{"compound": "CaAg3Au2", "space_group": "#12", "method": "r²SCAN", "width of hyperbolic range [eV]": 0.00, "mean interband ε2 from 800 to 2500 nm": 44}
{"compound": "La4PdN", "space_group": "#15", "method": "r²SCAN", "width of hyperbolic range [eV]": 0.00, "mean interband ε2 from 800 to 2500 nm": 39}
{"compound": "TaMo4", "space_group": "#139", "method": "r²SCAN", "width of hyperbolic range [eV]": 0.00, "mean interband ε2 from 800 to 2500 nm": 48}
{"compound": "PtZn8", "space_group": "I4/mmm", "method": "r²SCAN", "width of hyperbolic range [eV]": 0.00, "mean interband ε2 from 800 to 2500 nm": 57}
{"compound": "NiPdTe2", "space_group": "#2", "method": "r²SCAN", "width of hyperbolic range [eV]": 0.00, "mean interband ε2 from 800 to 2500 nm": 35}
{"compound": "La6P2SeS3", "space_group": "#12", "method": "r²SCAN+rVV10", "width of hyperbolic range [eV]": 0.00, "mean interband ε2 from 800 to 2500 nm": 3.0}
{"compound": "Hf4IrAs", "space_group": "P4/mcc", "method": "r²SCAN", "width of hyperbolic range [eV]": 0.00, "mean interband ε2 from 800 to 2500 nm": 40}
{"compound": "Ba2AgSn6", "space_group": "#164", "method": "r²SCAN", "width of hyperbolic range [eV]": 0.00, "mean interband ε2 from 800 to 2500 nm": 36}
{"compound": "CaScIn", "space_group": "#194", "method": "r²SCAN", "width of hyperbolic range [eV]": 0.00, "mean interband ε2 from 800 to 2500 nm": 34}
{"compound": "Zr5Zn2", "space_group": "#15", "method": "r²SCAN", "width of hyperbolic range [eV]": 0.00, "mean interband ε2 from 800 to 2500 nm": 46}
{"compound": "Cu2AuSn", "space_group": "#40", "method": "r²SCAN", "width of hyperbolic range [eV]": 0.00, "mean interband ε2 from 800 to 2500 nm": 40}
{"compound": "Ag2Ga2Bi", "space_group": "P4/mbm", "method": "r²SCAN", "width of hyperbolic range [eV]": 0.00, "mean interband ε2 from 800 to 2500 nm": 79}
{"compound": "Ba2Pd4AuBi3", "space_group": "P-4m2", "method": "r²SCAN+rVV10", "width of hyperbolic range [eV]": 0.00, "mean interband ε2 from 800 to 2500 nm": 26}
{"compound": "CaMg2Zn", "space_group": "Cmcm", "method": "r²SCAN", "width of hyperbolic range [eV]": 0.00, "mean interband ε2 from 800 to 2500 nm": 36}
{"compound": "Ag2Al", "space_group": "#8", "method": "r²SCAN", "width of hyperbolic range [eV]": 0.00, "mean interband ε2 from 800 to 2500 nm": 36}
{"compound": "Sr2Ag2In", "space_group": "#127", "method": "r²SCAN", "width of hyperbolic range [eV]": 0.00, "mean interband ε2 from 800 to 2500 nm": 26}
{"compound": "Ca2PdPt3Zn4", "space_group": "P-4m2", "method": "r²SCAN", "width of hyperbolic range [eV]": 0.00, "mean interband ε2 from 800 to 2500 nm": 40}
{"compound": "CePtAl", "space_group": "Pnma", "method": "r²SCAN", "width of hyperbolic range [eV]": 0.00, "mean interband ε2 from 800 to 2500 nm": 44}
{"compound": "SrPtGaGe2", "space_group": "#119", "method": "r²SCAN", "width of hyperbolic range [eV]": 0.00, "mean interband ε2 from 800 to 2500 nm": 30}
{"compound": "Mo2FeNi", "space_group": "#123", "method": "r²SCAN", "width of hyperbolic range [eV]": 0.00, "mean interband ε2 from 800 to 2500 nm": 53}
{"compound": "Ca2In8Ga", "space_group": "#123", "method": "r²SCAN", "width of hyperbolic range [eV]": 0.00, "mean interband ε2 from 800 to 2500 nm": 70}
{"compound": "La2NiRh3Sn4", "space_group": "#115", "method": "r²SCAN", "width of hyperbolic range [eV]": 0.00, "mean interband ε2 from 800 to 2500 nm": 32}
{"compound": "Sr2Pd2Si", "space_group": "C2/c", "method": "r²SCAN", "width of hyperbolic range [eV]": 0.01, "mean interband ε2 from 800 to 2500 nm": 25}
{"compound": "Ba2RhCu3Sb4", "space_group": "#115", "method": "r²SCAN", "width of hyperbolic range [eV]": 0.00, "mean interband ε2 from 800 to 2500 nm": 31}